At the MACE-MPA-0 (machine-learned potential) level, aluminum antimonide in P4/mmm shows a lowest ω_opt(Γ) (< 0 if imaginary) of 66.92 cm^-1.